| formula | space group | theory | remark | formation energy per atom [eV/atom] |
|---|---|---|---|---|
| D019 Ti3In | - | OFR2 | - | -0.17 |
| rhombohedral MgCd4Te5 | R3m, no. 160 | DFT-LDA | - | -0.46 |
| rhombohedral MnCr2SnO6 | R3, no. 146 | DFT (PBEsol) | - | -1.73 |
| orthorhombic HfSiC2 | Pmc2_1, no. 26 | r2SCAN meta-GGA | - | -0.31 |
| tetragonal ZrVSn | P4/nmm, no. 129 | SCAN | doubtful: it includes the strain energy of another functional's geometry | -0.43 |
| trigonal Na2CdTe2 | P3m1, no. 156 | r2SCAN meta-GGA | - | -0.88 |
| trigonal TaNb2Si2C5 | P3m1, no. 156 | SevenNet-0 (machine-learned potential) | - | -0.09 |
| CaPdBi2O6 | R3 | r2SCAN meta-GGA | - | -1.43 |
| TaRuIrCu | Pmmm | PET-OMat-S (machine-learned potential) | - | -0.29 |
| Ti2SiN | R-3m | DFT-LDA | - | -1.42 |
| monoclinic Mg4ZnCdAs4 | Cm, no. 8 | r2SCAN meta-GGA | - | -0.51 |
| orthorhombic GaB4P4Sb | Imm2, no. 44 | r2SCAN-L | doubtful: it includes the strain energy of another functional's geometry | -0.14 |